Computed values

At the RPBE level, a near-interface Si dangling bond backed by three O, SiO2 on Si0.75Ge0.25(001) strained to Si (3.6 Å into the amorphous SiO2 from interface 2, total charge 0, reaction: Si-H + HCl → Si-Cl + H2) (remark: one path at one site in one model; not checked against measurements) shows an initial-state energy relative to the isolated neutral passivated site and gas-phase HCl of 0.48 eV, an ETS − [E(neutral passivated site) + E(HCl, gas)] of 1.94 eV, an EFS relative to isolated neutral passivated site + HCl(g) of 0.08 eV and a reaction energy from isolated reactants to isolated products of -0.56 eV. At the r2SCAN level, a Si dangling bond (backed by three Si, a model of the Pb1 centre) near the interface of SiO2/Si(001) interface (0.6 Å into the Si from interface 2, total charge 0, reaction: Si-H + HCl → Si-Cl + H2) (remark: one path at one site in one model; not checked against measurements) shows an initial-state energy relative to the isolated neutral passivated site and gas-phase HCl of 0.69 eV, an ETS − [E(neutral passivated site) + E(HCl, gas)] of 1.72 eV, an EFS relative to isolated neutral passivated site + HCl(g) of 0.05 eV and a reaction energy from isolated reactants to isolated products of -0.33 eV. At the HSE06 level, a Si dangling bond (backed by three C) near the interface of SiO2 on the polar faces of 4H-SiC (0.8 Å into the 4H-SiC from interface 1, the Si face, (0001), of 4H-SiC against SiO2, total charge 0, reaction: Si-H + HCl → Si-Cl + H2) (remark: one path at one site in one model; not checked against measurements) shows an initial-state energy relative to the isolated neutral passivated site and gas-phase HCl of 0.66 eV, an ETS − [E(neutral passivated site) + E(HCl, gas)] of 2.21 eV, an EFS relative to isolated neutral passivated site + HCl(g) of 0.93 eV and a reaction energy from isolated reactants to isolated products of 0.78 eV. According to RPBE, a Si dangling bond (backed by two Ge and one O) near the interface of HfO2/SiO2 on Si0.75Ge0.25(001) strained to Si (0.4 Å into the Si0.75Ge0.25 from interface 4, the lower (001) face of Si0.75Ge0.25 against SiO2, total charge 0, reaction: among the atoms of Si-H + HCl, a step that breaks Si-H, O-H and Hf-Cl and forms Si-Cl and H-H) (remark: one path at one site in one model; not checked against measurements) has an initial-state energy relative to the isolated neutral passivated site and gas-phase HCl of -0.75 eV and a reaction energy from isolated reactants to isolated products of -0.50 eV.